formula & space group & system & functional & remark & work function [eV] \\
\hline
Fe7Ni2 & P-3m1 & (0001) surface, 7.3 Å film & GGA-PBEsol & - & 4.1 \\
ScCo$_{4}$Sb$_{2}$ (100) & P4$_{2}$/mnm & 3.6 Å thin film & HSEsol & - & 4.4 \\
ScZrRuAg (110) & P4mm & 4.5 Å thin film & GGA-PBEsol & - & 3.7 \\
YbAu$_{2}$Si$_{2}$ (100) & I4/mmm & 8.5 Å thin film & HSE & - & 4.4 \\
CaRu$_{2}$As$_{2}$ (100) & I4/mmm & 8.3 Å thin film & r²SCAN & - & 4.1 \\
ScMoC$_{2}$ & - & (11-20)-cut slab, thickness ≈ 8 Å, indices referred to the ordered cell, Y substituted for the outermost Sc & HISS & doubtful & 3.0 \\
BaFe$_{2}$H$_{6}$ (10-11) & P6/mmm & 12.3 Å thin film & GGA-PBEsol & - & 3.6 \\
MgIr$_{2}$Zn$_{6}$ & - & (11-20)-cut slab, ~7 Å thick ({10-10} of the parent hexagonal lattice), outermost Zn replaced by In & r²SCAN & - & 4.2 \\
V$_{3}$Mo (110) & Fm-3m & 8.5 Å thin film & MGGAC & - & 4.9 \\
β-PtO$_{2}$ (100) & - & 8.9 Å thin film & DFT-LDA & - & 7.0 \\
Sr$_{5}$Si$_{4}$ (010) & C2/m & 7.2 Å thin film & HSE & - & 3.2 \\
Ti$_{3}$Fe$_{2}$Ga (110) & P4/mmm & 8.2 Å thin film & mBEEF & - & 4.5 \\
Hf$_{2}$NbTe$_{6}$ & C2/m & 2D sheet, 2-layer slab & DFT-LDA & - & 5.0 \\
IrIn (100) & C2/m & 17.4 Å thin film & GGA-PBEsol & doubtful: the cells may differ in a second way, such as a distortion that only some of them made, so their differences needn't come from the stated change & 4.6 \\
W$_{4}$Rh$_{5}$Zn (101) & P4/mmm & 10.9 Å thin film & HSE & - & 4.2 \\
Hf$_{2}$O (001) & Pnnm & 7.9 Å thin film & r2SCAN+D3(BJ) & - & 3.3 \\